Calculated properties

| crystal | space group | functional | result |
|---|---|---|---|
| rhombohedral RbCrSe2 | R-3m, #166 | r2SCAN+rVV10 | m*_DOS,e 0.99 m_e; m*_e along the lightest axis 0.40 m_e; m*_e along the heaviest axis 0.79 m_e; energy separation to the next conduction band at the CBM 0.96 eV; valence-band DOS effective mass 2.27 m_e; hole effective mass in the lightest direction 1.45 m_e |
| TlLaCd3Se5 | P3m1 | r2SCAN+rVV10 | m*_DOS,e 0.20 m_e; m*_e along the lightest axis 0.19 m_e; m*_e along the heaviest axis 0.25 m_e; energy separation to the next conduction band at the CBM 0.78 eV; valence-band DOS effective mass 2.14 m_e; hole effective mass in the lightest direction 0.54 m_e |
| monoclinic AlSiS3 | C2/m, #12 | r2SCAN+rVV10 | m*_DOS,e 2.67 m_e; m*_e along the lightest axis 0.35 m_e; m*_e along the heaviest axis 1.89 m_e; energy separation to the next conduction band at the CBM 0.16 eV; valence-band DOS effective mass 2.91 m_e; hole effective mass in the lightest direction 0.78 m_e |
| BiSCl | Pnma | r²SCAN | m*_DOS,e 1.54 m_e; lightest-direction m_e* (r2SCAN) 0.31 m_e; m*_e along the heaviest axis 1.42 m_e; energy separation to the next conduction band at the CBM 0.51 eV; valence-band DOS effective mass 4.34 m_e; hole effective mass in the lightest direction 1.18 m_e |
| monoclinic ZnGeSbP | Cc, #9 | r2SCAN+rVV10 | m*_DOS,e 0.51 m_e; m*_e along the lightest axis 0.16 m_e; m*_e along the heaviest axis 0.28 m_e; energy separation to the next conduction band at the CBM 0.05 eV; valence-band DOS effective mass 0.32 m_e; hole effective mass in the lightest direction 0.18 m_e |
| MoP2Se2 | P63/mmc | r2SCAN+D4 | m*_DOS,e 1.98 m_e; smallest vertical gap to the next band up among states near the conduction band edge 0.00 eV; m*_e along the lightest axis 0.29 m_e; m*_e along the heaviest axis 1.55 m_e; energy separation to the next conduction band at the CBM 0.13 eV; valence-band DOS effective mass 0.96 m_e |
| orthorhombic MgSnN2 | - | r²SCAN | m*_DOS,e 0.19 m_e; m*_e along the lightest axis 0.18 m_e; m*_e along the heaviest axis 0.20 m_e; energy separation to the next conduction band at the CBM 2.56 eV; valence-band DOS effective mass 1.64 m_e; hole effective mass in the lightest direction 0.50 m_e |
| K3Na3H2Te2 | R-3m | r²SCAN | m*_DOS,e 0.77 m_e; m*_e along the lightest axis 0.43 m_e; m*_e along the heaviest axis 0.63 m_e; energy separation to the next conduction band at the CBM 0.00 eV; valence-band DOS effective mass 3.15 m_e; hole effective mass in the lightest direction 1.45 m_e |
| cubic Li3AgBr4 | Pm-3m, #221 | r2SCAN+rVV10 | m*_DOS,e 0.28 m_e; m*_e along the lightest axis 0.28 m_e; m*_e along the heaviest axis 0.28 m_e; energy separation to the next conduction band at the CBM 2.10 eV; valence-band DOS effective mass 3.28 m_e; hole effective mass in the lightest direction 0.58 m_e |
| rhombohedral WTeO6 | R-3, #148 | r²SCAN | m*_DOS,e 1.31 m_e; m*_e along the lightest axis 0.62 m_e; m*_e along the heaviest axis 0.64 m_e; energy separation to the next conduction band at the CBM 1.34 eV; valence-band DOS effective mass 7.57 m_e; hole effective mass in the lightest direction 2.38 m_e |
| hexagonal Cd(OH)Cl | P63mc, #186 | r2SCAN+rVV10 | m*_DOS,e 0.32 m_e; m*_e along the lightest axis 0.32 m_e; m*_e along the heaviest axis 0.33 m_e; energy separation to the next conduction band at the CBM 2.24 eV; valence-band DOS effective mass 8.53 m_e; hole effective mass in the lightest direction 1.84 m_e |
| rhombohedral Pb2P2Se6 | R-3, #148 | r2SCAN+rVV10 | m*_DOS,e 0.42 m_e; m*_e along the lightest axis 0.27 m_e; m*_e along the heaviest axis 1.22 m_e; energy separation to the next conduction band at the CBM 0.91 eV; valence-band DOS effective mass 2.74 m_e; hole effective mass in the lightest direction 0.74 m_e |